AgCrP2S6 [P2/c, monoclinic] | r²SCAN+rVV10 | elastic constant (C44): 23.8 GPa | elastic constant (C55): 12.1 GPa | elastic constant (C66): 10.7 GPa | elastic constant (C15): 1.9 GPa | elastic constant (C25): -6.0 GPa | elastic constant (C35): -20.2 GPa
Mn7FeO10Cl3 [Fm-3m] | r²SCAN+U | elastic constant (C11): 211 GPa | elastic constant (C12): 97.6 GPa | elastic constant (C44): 55.5 GPa
Cr4OF11 [P1, triclinic] | r²SCAN+U | elastic constant (C11): 103 GPa | elastic constant (C12): 60.2 GPa | elastic constant (C13): -27.5 GPa | elastic constant (C22): 148 GPa | elastic constant (C23): -1.4 GPa | elastic constant (C33): 188 GPa
Cs3Bi7Se12 [Cm, monoclinic] | r²SCAN+rVV10 | elastic constant (C44): 23.7 GPa | elastic constant (C55): 19.5 GPa | elastic constant (C66): 15.3 GPa | elastic constant (C15): 3.5 GPa | elastic constant (C25): -2.7 GPa | elastic constant (C35): 6.3 GPa